First-principles data

Formula; Space group; Theory; Result
BH3Li; C2/c, no. 15; DFT (r2SCAN); "Raman shift of the strongest line from 1500 to 3000 cm⁻¹ 2344 cm^-1; scattering efficiency S of the strongest band at Raman shifts from 1500 to 3000 cm⁻¹ 226.1 10⁻⁹ per cm and steradian; Raman efficiency summed over all non-longitudinal modes between 1500 and 3000 cm⁻¹ 721.1 10⁻⁹ per cm and steradian; Raman area ratio A_peak/A_total (strongest peak within 1500–3000 cm⁻¹ over full spectrum) 23 %"
LiPt6Sb; Fm-3m; DFT (r2SCAN); "spectral bandwidth of optical hyperbolicity 0.00 eV; chroma √(a*² + b*²) 2; L* 82; CIE a* -2; b* 1; smallest principal value of ħω_p 4.45 eV"
SrTe2; P4/nmm, no. 129; r2SCAN+rVV10; net spin moment 0.0 μB per atom
Cs4OCl2; I4/mmm; r2SCAN+rVV10; "density 3.74 g/cm³; energy relative to the most stable decomposition products 78 meV/atom; cohesion energy 3.01 eV per atom"